Simulation summary

1. Al1 Li4 O6 Os1 (space group C2, No. 5): r²SCAN calculated Eg (direct) 1.59 eV, calculated band gap with SOC 1.30 eV
2. Br1 Cl4 Pb2 Tl1 (space group C2/m, No. 12): HSE06 calculated Eg (direct) 3.70 eV, calculated band gap with SOC 3.12 eV, calculated spin-orbit-corrected direct band-gap energy 3.16 eV
3. Sr3GdCoO6 (space group R-3c): HSE06 calculated Eg (direct) 4.20 eV
4. Ca1 Pd1 Si3 (space group I4mm, No. 107): r²SCAN Bader partial charge averaged over Ca sites 1.41 e, Bader partial charge averaged over Pd sites -1.26 e, Bader partial charge averaged over Si sites -0.05 e
5. O1 Zr2 (space group P4₂/mnm, No. 136): r²SCAN electric field gradient (EFG) Vzz at zirconium nuclei -0.48 ×10²¹ V/m², EFG asymmetry parameter η at the Zr site 0.24, absolute value of the nuclear quadrupole coupling constant of zirconium 2.03 MHz, highest zero-field quadrupole resonance frequency of the Zr nuclei 0.602 MHz, electric field gradient (EFG) Vzz at oxygen nuclei 2.11 ×10²¹ V/m², EFG asymmetry parameter η at the O site 0.33
6. Ag3 Au3 Ga2 (space group Cmcm, No. 63): r²SCAN imaginary part of the interband dielectric function at 3 eV 6.5, imaginary part of the interband dielectric function at 5 eV 4.2
7. Fe1 Mn1 Y2 (space group R3m, No. 160): r2SCAN+rVV10 electric field gradient (EFG) Vzz at manganese nuclei 2.68 ×10²¹ V/m², EFG asymmetry parameter η at the Mn site 0.00, absolute value of the nuclear quadrupole coupling constant of manganese 21.4 MHz, highest zero-field quadrupole resonance frequency of the Mn nuclei 6.41 MHz, electric field gradient (EFG) Vzz at iron nuclei 1.83 ×10²¹ V/m², EFG asymmetry parameter η at the Fe site 0.00
8. Eu1 F6 Ge1 (space group Fm3̄m, No. 225): r²SCAN density of states effective mass for electrons 0.33 m_e, effective conduction band density of states (300 K) 4.8e+18 cm⁻³, energy distance to the next-lowest conduction band with the same spin orientation 2.77 eV, energy of the opposite-spin conduction band minimum above the CBM 0.23 eV, spacing between the uppermost valence band and the next one of like spin 0.00 eV
9. N2 S1 Ti3 (space group P6₃/mmc, No. 194): r²SCAN Bader partial charge averaged over Ti sites 1.70 e, Bader partial charge averaged over N sites -1.86 e, Bader partial charge averaged over S sites -1.37 e
10. Hf1 O7 Si2 Sr1 (space group C2, No. 5): r2SCAN shifted to the HSE06 gap long-wavelength limit of the optical refractive index n∞ 1.73, ion-clamped dielectric constant 3.00, real refractive index (589 nm) 1.75, optical birefringence (λ → ∞) 0.042, birefringence Δn at 589 nm 0.044, Abbe's number 61
11. dugganite-type Pb₃Mn₃(TeO₆)(PO₄)₂: HSE06 magnitude of the largest Mn magnetic moment within atomic spheres 4.08 Bohr magnetons
12. Dy1 Ni1 P1 (space group P6₃/mmc, No. 194): r²SCAN imaginary part of the interband dielectric function at 0.5 eV 22, imaginary part of the interband dielectric function at 0.75 eV 19, imaginary part of the interband dielectric function at 1 eV 17, imaginary part of the interband dielectric function at 1.25 eV 15, imaginary part of the interband dielectric function at 1.5 eV 16, imaginary part of the interband dielectric function at 2 eV 12
13. Al1 O8 Ta1 W2 (space group P2/c, No. 13): r2SCAN+U mean Al Bader volume 3.3 Å3, mean Ta Bader volume 8.9 Å3, mean W Bader volume 11.0 Å3, mean O Bader volume 12.0 Å3
14. HgC₁₂N₆H₈Cl₂ (space group P1̄, No. 2): r2SCAN+rVV10 shifted to the HSE06 gap long-wavelength limit of the optical refractive index n∞ 1.91, ion-clamped dielectric constant 3.64, real refractive index (589 nm) 2.00, optical birefringence (λ → ∞) 0.461, birefringence Δn at 589 nm 0.539, direct-transition absorption onset at α = 1 × 10⁴ cm⁻¹ 2.59 eV
15. Cl6 Cu2 K2 Na1 (space group C2/m, No. 12): r2SCAN+U+rVV10 DOS at the Fermi level 0.45 per eV per atom
16. In2 Ru1 Y4 (space group C2/m, No. 12): r²SCAN reflectivity (450 nm) 50 %, reflectivity (550 nm) 53 %, reflectivity (633 nm) 53 %, reflectivity (650 nm) 53 %
17. Nb1 O3 Tl1 (space group R3̄, No. 148): r2SCAN+SOC spin-splitting energy ΔE (VB) 0.00 meV, valence-band spin-splitting coefficient α 0.00 eV Å, spin splitting of the conduction band 0.00 meV, spin-splitting parameter α of the conduction band 0.00 eV Å
18. AgAl2Te4 (space group P-42m): r2SCAN+rVV10 shortest Al–Te bond length 2.62 Å, shortest Ag–Te bond length 2.76 Å
19. Ga1 Ni1 Ru1 Zn1 (space group Pmmm, No. 47): r²SCAN mean Ni Bader volume 12.2 Å3, mean Ru Bader volume 16.2 Å3, mean Zn Bader volume 10.7 Å3, mean Ga Bader volume 11.5 Å3
20. Ba1 O8 Sb1 V2 (space group P3̄, No. 147): r2SCAN+U calculated E_gap 0.0 eV
21. Ba1 Sb3 Zn3 (space group P6₃/m, No. 176): r2SCAN+rVV10 CIELAB lightness 65, color coordinate a* 0.00, b* value -11, chroma (C*ab) 11
22. Mg1 Pt4 Y1 (space group F4̄3m, No. 216): r²SCAN n(Y 4d) per atom summed over filled states 2.2, EF-referenced center of mass of the occupied Y 4d partial DOS -3.06 eV, n(Pt 5d) per atom summed over filled states 9.0, EF-referenced center of mass of the occupied Pt 5d partial DOS -3.53 eV
23. EuAu₃(CN)₆·3H₂O (space group P6₃/mcm, No. 193): r2SCAN+rVV10 total magnetic moment per atom 0.3 μB per atom
24. Ag3 Au1 Ca2 Ga4 (space group P4̄m2, No. 115): r²SCAN bare Drude plasma energy 5.84 eV, lowest bare plasma energy over all polarisations 4.24 eV, lowest plasmon energy ħω_pl 11.28 eV, −ε′/ε″ (633 nm) 1.3, solar-weighted absorptance of an optically thick sample 24 %, VLT (10 nm film) 36 %